First-principles data

tetragonal Na3 Se4 Ta1 (space group I$\bar{4}$2m, #121), cell parameters taken from Na$_{3}$TaS$_{4}$; r2SCAN; hole mass (harmonic mean over directions) 1.758 m_e
monoclinic C$_{2}$H$_{8}$MnN$_{2}$O$_{4}$Te$_{2}$ (space group P2$_{1}$/c, #14), at 8 GPa; HSE06; computed band gap 2.47 eV